Calculated properties

Q: What does HSEsol give for orthorhombic RuCu2Al [Pmmm, orthorhombic]?
A: The density of states N(E) averaged over approximately EF ± 0.2 eV is 0.241 states/eV per atom and the avg. Fermi velocity vF is 6.791 10⁵ m/s.

Task: estimate the rSCAN result for orthorhombic ZrPtCu2 [Cmcm, orthorhombic].
Answer: density of states N(E) averaged over approximately EF ± 0.2 eV 0.511 states/eV per atom

Task: estimate the WC result for trigonal Ga3AlN3As [P3m1, trigonal].
Answer: density of states N(E) averaged over approximately EF ± 0.2 eV 0.108 states/eV per atom

Task: estimate the AM05 result for Mo5Pt [Cmmm].
Answer: density of states N(E) averaged over approximately EF ± 0.2 eV 0.973 states/eV per atom

Task: estimate the AM05 result for NbTi2RuN4 [P3m1] (on the lattice of NbMo2RuN4).
Answer: density of states N(E) averaged over approximately EF ± 0.2 eV 0.711 states/eV per atom

Q: What does PBEsol+SOC give for hexagonal TiGe2 [P6222, hexagonal]?
A: The density of states N(E) averaged over approximately EF ± 0.2 eV is 0.461 states/eV per atom.

Task: estimate the HSE06 hybrid DFT result for orthorhombic BaPtInSn2 [Imm2, orthorhombic] (under biaxial strain of +1.6% in the (001) plane, other dimensions fixed).
Answer: density of states N(E) averaged over approximately EF ± 0.2 eV 0.355 states/eV per atom, strain energy per atom 5.489 meV per atom and average in-plane normal stress (+ tensile, − compressive) 2.001 GPa

Task: estimate the rVV10 result for CrFe4Pt [F-43m] (remark: doubtful).
Answer: density of states N(E) averaged over approximately EF ± 0.2 eV 0.767 states/eV per atom, spin polarization near EF -8.02 % and largest atomic spin magnetic moment 2.582 μB

Task: estimate the DFT (PBEsol) result for hexagonal Zr3AuAl3Si2 [P-62m, hexagonal].
Answer: density of states N(E) averaged over approximately EF ± 0.2 eV 0.602 states/eV per atom, Hill-averaged shear modulus GH 53.06 GPa, Young's modulus E in the Hill approximation 141.1 GPa, elastic constant C11 188.7 GPa, elastic constant C12 122.3 GPa and elastic constant C13 103.8 GPa

Task: estimate the r2SCAN-L result for tetragonal HfTaIn4 [P4/mmm, tetragonal] ((001)-plane biaxial strain: -2%).
Answer: density of states N(E) averaged over approximately EF ± 0.2 eV 0.416 states/eV per atom, strain energy per atom 9.705 meV per atom and average in-plane normal stress (+ tensile, − compressive) -3.920 GPa

Task: estimate the WC result for orthorhombic ZrCuInAl [Pmmm, orthorhombic].
Answer: density of states N(E) averaged over approximately EF ± 0.2 eV 0.361 states/eV per atom and avg. Fermi velocity vF 5.706 10⁵ m/s

Task: estimate the vdW-DF2 result for cubic ReRuRhGe [F-43m, cubic].
Answer: density of states N(E) averaged over approximately EF ± 0.2 eV 2.221 states/eV per atom and avg. Fermi velocity vF 1.651 10⁵ m/s

Q: What does rev-vdW-DF2 give for tetragonal VTi2W3 [P4/mmm, tetragonal]?
A: The density of states N(E) averaged over approximately EF ± 0.2 eV is 1.413 states/eV per atom.

Q: What does DFT-LDA give for trigonal BaIrRhO6 [P312, trigonal] (+1% strain applied along the [0001] axis)?
A: The density of states N(E) averaged over approximately EF ± 0.2 eV is 0.677 states/eV per atom, the strain energy per atom is 0.345 meV per atom and the uniaxial stress σ (positive in tension) is 0.720 GPa.

Task: estimate the r2SCAN meta-GGA result for rhombohedral Mg2InN [R-3m, rhombohedral].
Answer: density of states N(E) averaged over approximately EF ± 0.2 eV 0.246 states/eV per atom, avg. Fermi velocity vF 5.768 10⁵ m/s, direction-averaged Drude plasma frequency 5.103 eV, bare in-plane plasma frequency ωp,ab 6.099 eV, orientationally averaged ρλ figure of merit 19.44 10⁻¹⁶ Ω m² and basal-plane ρλ 14.22 10⁻¹⁶ Ω m²

Q: What does HSE06 hybrid DFT give for fluorite-type PtGa2 (-1% strain applied along the [001] axis)?
A: The density of states N(E) averaged over approximately EF ± 0.2 eV is 0.318 states/eV per atom, the avg. Fermi velocity vF is 12.77 10⁵ m/s, the strain energy per atom is 0.409 meV per atom and the uniaxial stress σ (positive in tension) is -0.609 GPa.